Within r²SCAN, GaAs (F-43m) at a substitutional S doping level of 8.1×10²⁰ cm⁻³ (As-site dopant fraction x = 3.7%) (periodically repeated neutral dopants, lattice constants fixed at the undoped r2SCAN values, no SOC) (remark: not checked against measurements) is found to have a theoretical band gap of the undoped host of 0.926 eV.